Crystal, Space group, Case, Functional, Calculated band gap [eV]
VTiSi₄(110) surface, F222, 4.0 Å thick film, DFT (PBEsol), 0.0
Ba2MgBi2, Cmc21, "(110) surface, 4.8 Å film", DFT (PBEsol), 0.9